formula, system, method, remark, "solute trapping energy at the most stable trap site relative to an interstitial site in bulk Mo, negative if trapped [eV]"
bcc Mo Σ3 (112)[1-10] symmetric tilt grain boundary containing H solute, solute coverage of one atom per 0.73 nm², RPBE, the same calculation in r2SCAN missed its lab check, -0.52